DFT results

HISS run on one extra water molecule, undissociated or as two hydroxyl groups, in amorphous In-Ga oxide with In:Ga = 1:5, at a site beside a void where it rests at charge 0 as two hydroxyls, with O bonded to Ga at 1.94 Å, In at 2.18 Å, In at 2.62 Å, and O bonded to Ga at 2.06 Å, In at 2.15 Å (remark: a learned potential made the glass; not checked against measurements, and a related check on crystals missed; one site in one model; includes a lasting rearrangement of the glass) finished: energy of two hydroxyls relative to the intact molecule = -0.36 eV